Task: estimate the r2SCAN+rVV10 result for tetragonal LaAgOSe [P4/nmm].
Answer: bulk modulus B0 78 GPa

Task: estimate the HSE06 (on a learned potential's structures, which DFT didn't relax again where its forces were small, with any size correction from that potential's own relaxations, and in HSE06's lattice) result for langasite-type Ca₃Ga₃TaSi₂O₁₄.
Answer: 3D migration barrier of interstitial H (HSE06) 1.082 eV

Q: What does r2SCAN+rVV10 give for the (211) surface of Ca2Ga2O5 [Ima2]?
A: The surface energy σ is 1.6 J m-2.

Task: estimate the r2SCAN+rVV10 result for the (111) surface of AcH3 [Fm-3m] (atoms: as cut, against: InP).
Answer: depth of the valence band maximum below the vacuum level in semilocal DFT 3.90 eV and semilocal electron affinity χ = E_vac − EC 2.86 eV